WC predicts that AuNi (space group P4/mmm) has a volume of 13.8 Å3/atom.
PET-MAD-S 1.6 (machine-learned potential) predicts that TiPtSi (space group Pnma) has a volume of 14.8 Å3/atom.
GGA-PBE gives Sc3Co2Ge2Si (space group Cmcm) a volume of 16.4 Å3/atom.
PET-MAD-S 1.6 (machine-learned potential) gives In2AlNAs2 (space group P3m1) (external pressure of 4.5 GPa) a volume of 20.7 Å3/atom.